Calculated properties

amorphous indium gallium zinc oxide with an atomic ratio of In:Ga:Zn = 4:2:3, 32 In atoms, pristine, quenched model 6
functional: r²SCAN
remark: not checked against measurements; a learned potential made the glass
standard deviation over atoms of the initial-state In 1s shift: 0.24 eV
lowest initial-state In 1s binding-energy shift (relative to their mean): -0.58 eV
highest initial-state In 1s binding-energy shift (relative to their mean): 0.37 eV

monoclinic hafnia (P2_1/c, #14), missing hafnium atom, charge +1, spin 1/2, about C1 symmetry, nucleus: O with 3 Hf at 2.04 to 2.10 Å, 2.82 Å from the atom with the most spin
functional: r²SCAN on HSE06 geometries
remark: a lower, rearranged state exists; the state is in doubt; in a test radical the isotropic part was over 25% off the all-electron value
isotropic ¹⁷O hyperfine coupling a: -5.24 MHz
axial ¹⁷O hyperfine coupling b (A∥ = a + 2b): -3.25 MHz

IrO(Me-amd) adsorbed on the Ir(111) surface, Me-amd: N,N'-dimethylacetamidinate
functional: rev-vdW-DF2
net Bader charge on the adsorbate: -0.10 e
work function change on adsorption (one adsorbate per 1.03 nm²): -1.46 eV
highest harmonic wavenumber of the adsorbate: 3063 cm-1

a-InGaZnO4 model prepared by cooling at 270 K/ps, In atom (neighbours O at 2.06, 2.19, 2.27, 2.38 and 2.54 Å; H at 1.75 Å; nearest metal Zn at 3.09 Å; 1.75 Å from the defect) at interstitial H (charge -1; as H on metal; nearest metals In at 1.8 Å, Zn at 2.0 Å, Zn at 2.5 Å, Ga at 3.2 Å and Zn at 3.2 Å)
functional: r²SCAN
remark: such values missed their lab check, which had only other elements; a learned potential made the glass; usually not the lowest form at this charge; includes a lasting rearrangement of the glass
quadrupole coupling C_Q of ¹¹⁵In: -482 MHz
field-gradient asymmetry η: 0.20

clean (110) surface of RuAl, C atom (bonded to 3 H and N) of intact adsorbed MeNH2, adsorbed at a surface density of 1.00 × 10¹⁴ per cm²
functional: RPBE ΔSCF on r²SCAN+rVV10 geometries
remark: not checked against measurements
core-level C 1s binding-energy shift (relative to C bonded to 3 H and N in gaseous MeNH2, after adding the adsorbate-free surface's work function): -1.01 eV

bimolecular gas-phase exchange TiBr4 + Zn(C2H5)2 → Ti(C2H5)Br3 + Zn(C2H5)Br
functional: ωB97X-D3(BJ)
Ti-Br distance (reacting bond in the first reactant): 2.30 Å
Ti-Br Mayer bond order (reacting bond in the first reactant): 1.24
Hirshfeld charge on the Ti in the first reactant: 0.30 e
Zn-C distance (reacting bond in the second reactant): 1.96 Å
Zn-C Mayer bond order (reacting bond in the second reactant): 0.97
Hirshfeld charge on the Zn in the second reactant: 0.48 e

amorphous indium gallium zinc oxide with an atomic ratio of In:Ga:Zn = 1:1:4, O atom (bonded to 1 In and 3 Zn; 3.91 Å from the defect) at an O vacancy (charge +2; the missing O was bonded to 1 In and 3 Zn; nearest metals Zn at 1.9 Å, Zn at 2.1 Å, In at 2.2 Å, Zn at 2.5 Å and Zn at 3.6 Å)
functional: r²SCAN
remark: such values missed their lab check; a learned potential made the glass
quadrupole coupling C_Q of ¹⁷O: -3.83 MHz
field-gradient asymmetry η: 0.27

C (P63/mmc), graphitic structure, in shear on (0001) along [2-1-10], other stresses relaxed
functional: r²SCAN+rVV10
remark: so low a stress is rough, and there may be a later peak
true shear stress (at 1.4% shear strain): 0.06 GPa
true shear stress (at 3.5% shear strain): 0.15 GPa
true shear stress (at 7% shear strain): 0.25 GPa
true shear stress (at 8.8% shear strain): 0.28 GPa
true shear stress (at 10.1% shear strain): 0.29 GPa
true shear stress (at 10.5% shear strain): 0.29 GPa